- Ge(100)-(2×1):H with one H per dimer atom, MoO2Cl2 adsorbed, simulation cell cross-section 1.28 nm²: r²SCAN+rVV10 (remark: not checked against measurements) E$_{ads}$ of the molecule (negative = bound) -0.47 eV
- clean TiN(100), tricarbonyl(trimethylenemethane)ruthenium adsorbed on a full inhibitor layer of dichlorodimethylsilane (bound by SiMe2Cl2 → SiC2H6Cl* + Cl*; 1.7 per nm²), simulation cell cross-section 1.78 nm²: rev-vdW-DF2//r²SCAN+rVV10 (remark: not checked against measurements; its electronic state is in doubt) E$_{ads}$ of the molecule (negative = bound) -0.91 eV
- hydroxylated m-HfO$_{2}$($\bar{1}$11) (2.3 terminal OH/nm², 2.3 bridging OH/nm²), MoO2Cl2 adsorbed on a full inhibitor layer of butanethiol (bound by BuSH + OH* → C4H9S* + H2O; 3.8 per nm²), less one molecule per cell,, simulation cell cross-section 1.31 nm²: rev-vdW-DF2//r²SCAN+rVV10 (remark: not checked against measurements) E$_{ads}$ of the molecule (negative = bound) -1.67 eV
- bare Cu(111), Si(NCO)4 adsorbed on a full inhibitor layer of butanethiol (bound by BuSH → C4H9S* + ½ H2; 6.1 per nm²), less one molecule per cell,, 1.48 nm² cell: rev-vdW-DF2//r²SCAN+rVV10 (remark: not checked against measurements) E$_{ads}$ of the molecule (negative = bound) -0.60 eV
- amorphous SiO$_{2}$ with 4.1×10¹⁴ OH/cm², (tert-butylimido)tris(dimethylamido)tantalum adsorbed on a full inhibitor layer of (dimethylamino)trimethylsilane (bound by SiMe3(NMe2) + H* → SiC3H9* + C2H7N; 2.8 per nm²), less one molecule per cell,, simulation cell cross-section 1.45 nm²: r²SCAN+rVV10 (remark: not checked against measurements; one patch of a glass that a learned potential made; the slab has a lower form) E$_{ads}$ of the molecule (negative = bound) -0.76 eV
- (2×1)-O/W(110) with 1/2 ML of O at 3-fold sites, HfCl4 adsorbed on a full inhibitor layer of aniline (bound by aniline → C6H6N* + ½ H2; 3.5 per nm²), less one molecule per cell,, simulation cell cross-section 1.70 nm²: r²SCAN+rVV10 (remark: not checked against measurements; the inhibitors move aside, over an unknown barrier) E$_{ads}$ of the molecule (negative = bound) -0.90 eV
- bare Ru(0001) slab, dicobalt hexacarbonyl tert-butylacetylene adsorbed on a full inhibitor layer of aniline (bound by aniline → C6H6N* + ½ H2; 1.9 per nm²), simulation cell cross-section 1.57 nm²: r²SCAN+rVV10 (remark: not checked against measurements) E$_{ads}$ of the molecule (negative = bound) -1.17 eV
- amorphous Al2O3 with 7.2 OH per nm², (cyclopentadienyl)indium adsorbed on a full inhibitor layer of aniline (bound by aniline + OH* → C6H6N* + H2O; 4.5 per nm²), less one molecule per cell,, 1.11 nm² cell: HSE06-D3(BJ)//r²SCAN+rVV10 (remark: not checked against measurements; one patch of a glass that a learned potential made; the slab has a lower form) E$_{ads}$ of the molecule (negative = bound) -0.49 eV
- OH-terminated 4H-SiC(0001) (one OH per surface Si atom), tetrakis(tert-butoxo)hafnium adsorbed, simulation cell cross-section 1.80 nm²: r²SCAN+rVV10 (remark: not checked against measurements; on the hexagonally stacked one of this polytype's two terraces) E$_{ads}$ of the molecule (negative = bound) -0.88 eV
- amorphous InGaZnO4 with 6.9 OH per nm², bis(ethylcyclopentadienyl)ruthenium adsorbed on a full inhibitor layer of aniline (bound by aniline + OH* → C6H6N* + H2O; 4.3 per nm²), 1.16 nm² cell: rev-vdW-DF2//r²SCAN+rVV10 (remark: not checked against measurements; one patch of a glass that a learned potential made; the slab has a lower form) E$_{ads}$ of the molecule (negative = bound) -0.67 eV
- Co(0001) surface with a full monolayer of hydrogen adsorbed at fcc sites, Mo(CO)6 adsorbed, simulation cell cross-section 0.84 nm²: RPBE//r²SCAN+rVV10 (remark: not checked against measurements) E$_{ads}$ of the molecule (negative = bound) 0.26 eV
- distorted cubic TaN(100), bare, H2 adsorbed on a full inhibitor layer of acetic acid (bound by AcOH → C2H3O2* + ½ H2; 5.2 per nm²), simulation cell cross-section 1.54 nm²: RPBE//r²SCAN+rVV10 (remark: r2SCAN+rVV10 missed its lab check on layers' densities and losses; the ideal slab's distortion is peculiar to this cell) E$_{ads}$ of the molecule (negative = bound) 0.19 eV